| compound | space group | functional | phonon-limited resistivity at 300 K [μΩ cm] |
|---|---|---|---|
| rhombohedral LaS2Sc | R3m | r²SCAN | 32 |
| orthorhombic C3VZr2 | Immm | PBEsol | 78 |
| hexagonal Ag5Sc | P-62m | PBEsol | 15 |
| ScTiMo4 | F-43m | PBEsol | 17 |